compound & space group & functional & V/N [A^3/atom] \\
\hline
lutetium palladium silicide (Lu$_{2}$PdSi$_{3}$) & Pmm2 & DFT (r2SCAN) & 18.4 \\
Sc-Ni-Al compound Sc$_{3}$Ni$_{3}$Al & Cmcm & DFT (r2SCAN) & 16.2 \\